Calculations on a cell of 16 MgO formula units in the NaCl structure with 4 Be substituting for Mg (one quasi-random cell, (001) film clamped to the lattice of NbN, space group P1, pseudocubic axes a ≤ b, single domain at 0 K and fixed strain) with PBEsol (remark: not checked against measurements; the rock-salt cell is far from its ideal form; r2SCAN+rVV10 misses the rise in permittivity seen in real (Be,Mg)O films) yield an out-of-plane ε_r between E = −1 and +1 MV/cm of 10.2, an electric-field-induced polarisation at 1 MV/cm along the stiffer of the two film-normal directions of 0.81 μC/cm2 and a dielectric energy storage density under 1 MV/cm perpendicular to the film for the stiffer field sign of 0.40 J/cm³.
With PBEsol, we obtain for Te-substituted anatase TiO2 (1 Te on Ti sites per 16 formula units) (stress-free, space group P-4m2, the ideal anatase cell's axes a ≤ b, single domain at 0 K and fixed strain) (remark: the same calculation in r2SCAN+rVV10 missed its lab check; functionals give different space groups; the gap is narrow, which makes responses unsure) a dielectric constant along b between fields of ±1 MV/cm of 81.2, an induced dielectric polarization P_ind (E ∥ b, 1 MV/cm) of 7.10 μC/cm2 and a dielectric energy density at an applied field of 1 MV/cm in the b direction of 3.50 J/cm³.
Calculations on a rutile TiO2 supercell (8 formula units) containing 1 oxygen vacancy and 2 Sc substituting for Ti (lowest-energy configuration found, (101) film epitaxially strained to RuO2, space group P1, ideal rutile axes, single domain at 0 K and constant strain) with r2SCAN+rVV10 with PBEsol's Born charges and ε∞ (remark: this method missed its lab check; undoped rutile TiO2 comes out much too soft) yield an out-of-plane ε_r between E = −1 and +1 MV/cm of 42.5, an electric-field-induced polarisation at 1 MV/cm along the stiffer of the two film-normal directions of 3.62 μC/cm2 and a dielectric energy storage density under 1 MV/cm perpendicular to the film for the stiffer field sign of 1.79 J/cm³.
Calculations on perovskite CaTiO3 with 1 Sn for Ti in 8 formula units (stress-free, space group P1, pseudocubic axes a ≤ b ≤ c, single domain at 0 K and fixed strain) with PBEsol (remark: the same calculation in r2SCAN+rVV10 missed its lab check; functionals disagree on how polar it is; the cell is polar, so this may be a frozen ferroelectric's response; r2SCAN+rVV10 overestimates undoped CaTiO3's permittivity) yield a dielectric constant along a between fields of ±1 MV/cm of 162, a P(1 MV/cm) − P(0) along a in the stiffer sense of 13.96 μC/cm2, an energy storage density (ESD) at 1 MV/cm in the stiffer of the ±a directions of 5.50 J/cm³, a P_ind at 1 MV/cm along the more polarizable of +a and −a of 14.53 μC/cm2 and an energy storage density (ESD) at 1 MV/cm in the softer of the ±a directions of 5.24 J/cm³.
With PBEsol, we obtain for the 8-formula-unit anatase TiO2 cell containing 1 Dy_Ti and 1 F_O (clamped single-domain crystal at 0 K, lowest-energy atomic arrangement found, optimized at zero stress, space group Cm, referred to ideal anatase axes a ≤ b) (remark: the same calculation in r2SCAN+rVV10 missed its lab check; the anatase cell is probably only metastable; the cell is polar, so this may be a frozen ferroelectric's response) a dielectric constant along b between fields of ±1 MV/cm of 120, an induced dielectric polarization P_ind (E ∥ b, 1 MV/cm) of 10.56 μC/cm2 and a dielectric energy density at an applied field of 1 MV/cm in the b direction of 3.99 J/cm³.
Calculations on rutile-phase TiO2 ((100) film strained 25% of the way to the lattice of RhO2, space group Pnnm, the ideal rutile cell's axes, single domain at 0 K and fixed strain) with LDA (remark: the same calculation in r2SCAN+rVV10 missed its lab check; functionals disagree on whether it's polar; undoped rutile TiO2 comes out much too soft) yield an out-of-plane ε_r between E = −1 and +1 MV/cm of 205, an out-of-plane induced polarization at 1 MV/cm of 18.03 μC/cm2 and a dielectric energy storage density under a field of 1 MV/cm perpendicular to the film of 8.12 J/cm³.
Calculations on a (111)-oriented SrTiO3/CaZrO3 perovskite superlattice (1 and 1 cation planes in turn, stress-free, space group Pc, pseudocubic axes a ≤ b ≤ c, single domain at 0 K and fixed strain) with PBEsol (remark: the same calculation in r2SCAN+rVV10 missed its lab check; the cell is polar, so this may be a frozen ferroelectric's response; omits the quantum motion that keeps real SrTiO3 non-polar) yield an out-of-plane ε_r between E = ±1 MV/cm of 63.4, a polarization induced by 1 MV/cm (normal to the layers, in the stiffer sense) of 5.31 μC/cm², an energy density stored at 1 MV/cm (normal to the layers, in the stiffer sense) of 2.61 J/cm³, a polarization induced by 1 MV/cm (normal to the layers, in the softer sense) of 5.74 μC/cm² and an energy density stored at 1 MV/cm (normal to the layers, in the softer sense) of 2.88 J/cm³.
With r2SCAN+rVV10 with PBEsol's Born charges and ε∞, we obtain for rutile-type TiO2 with 1 N and 1 F substituted on the O sublattice per 8-formula-unit cell (lowest-energy config. found, zero-stress cell, s.g. Cm, ideal-rutile axes a ≤ b, monodomain, const. strain, 0 K) (remark: this method missed its lab check; undoped rutile TiO2 comes out much too soft) a secant permittivity along c between ±1 MV/cm of 145, a polarization change ΔP from 0 to 1 MV/cm along the stiffer of the ±c directions of 12.43 μC/cm2, a stored energy density at 1 MV/cm along c (stiffer field polarity) of 5.76 J/cm³, a change in c-axis polarization on applying 1 MV/cm along c with the softer polarity of 13.14 μC/cm2 and a capacitive energy density at a c-axis field of 1 MV/cm (dielectrically softer polarity) of 6.23 J/cm³.